Simulation summary

Within r2SCAN, monoclinic ordered Sr0.5Ca0.5AlSiO4F (C2) (-1.5% biaxial strain parallel to (010)) (remark: without LO-TO splitting) is found to have a highest phonon wavenumber at q = 0 (without LO–TO splitting) of 974 cm-1.

tetragonal Ga4Sr (I4/mmm) was studied in HSE06 (remark: without LO-TO splitting), where its highest phonon wavenumber at q = 0 (without LO–TO splitting) equals 225 cm-1.

Within MACE-MPA-0 (machine-learned potential), rhombohedral CrNb4 (R-3m) (remark: without LO-TO splitting) is found to have a highest phonon wavenumber at q = 0 (without LO–TO splitting) of 225 cm-1.

Within PET-OMat-S (machine-learned potential), tetragonal Au2RuZr (P4/mmm) (remark: without LO-TO splitting) is found to have a highest phonon wavenumber at q = 0 (without LO–TO splitting) of 181 cm-1.

Within PBEsol, Ta2Si (I4/mcm) (+1.5% biaxial strain in the (001) plane) (remark: without LO-TO splitting) is found to have a highest phonon wavenumber at q = 0 (without LO–TO splitting) of 449 cm-1.

rhombohedral LaOPZn (R-3m) was studied in r2SCAN+D3(BJ) (remark: without LO-TO splitting), where its highest phonon wavenumber at q = 0 (without LO–TO splitting) equals 420 cm-1.

Within LDA, Sn2Sc2Te5 (P-3m1) (remark: without LO-TO splitting) is found to have a highest phonon wavenumber at q = 0 (without LO–TO splitting) of 235 cm-1.

Within LC-ωPBE, rhombohedral F6Li2MoNa (R-3) (remark: without LO-TO splitting) is found to have a highest phonon wavenumber at q = 0 (without LO–TO splitting) of 535 cm-1.

orthorhombic Cu2GeS2Te (Imm2) (+1% uniaxial deformation along [010]) was studied in SevenNet-l3i5 (machine-learned potential) (remark: without LO-TO splitting), where its highest phonon wavenumber at q = 0 (without LO–TO splitting) equals 316 cm-1.

elpasolite AgBr6Cs2Sc was studied in r2SCAN (remark: without LO-TO splitting), where its highest phonon wavenumber at q = 0 (without LO–TO splitting) equals 228 cm-1.

tetragonal O6ScSr2Ta (P4/mmm) (at the lattice parameters of Ba2ScTaO6) was studied in r2SCAN (remark: without LO-TO splitting), where its highest phonon wavenumber at q = 0 (without LO–TO splitting) equals 794 cm-1.

Within PET-OMAD-S (machine-learned potential), orthorhombic Al3PtRhRu (Amm2) (-1.5% biaxial strain parallel to (001)) (remark: without LO-TO splitting) is found to have a highest phonon wavenumber at q = 0 (without LO–TO splitting) of 359 cm-1.

Within LDA, rhombohedral AsGePZn (R3m) (remark: without LO-TO splitting) is found to have a highest phonon wavenumber at q = 0 (without LO–TO splitting) of 374 cm-1.

Within r2SCAN, orthorhombic Ga4IrLa2Pd (Amm2) (remark: without LO-TO splitting) is found to have a highest phonon wavenumber at q = 0 (without LO–TO splitting) of 214 cm-1.

hexagonal CuRbSe (P-6m2) was studied in vdW-DF (remark: without LO-TO splitting), where its highest phonon wavenumber at q = 0 (without LO–TO splitting) equals 158 cm-1.

Within PBEsol, trigonal N4NbRuW2 (P3m1) (remark: without LO-TO splitting) is found to have a highest phonon wavenumber at q = 0 (without LO–TO splitting) of 642 cm-1.